Simulation summary

We ran r²SCAN on interstitial O in amorphous InGaZnO4 (cooling rate of 3 × 10¹² K/s) (defect with q = -1, O coordination: 2 × Ga (1.82, 1.86 Å) + 1 × In (2.19 Å)) (remark: a learned potential made the glass) and found that its Bader charge on that O atom is -1.28 e.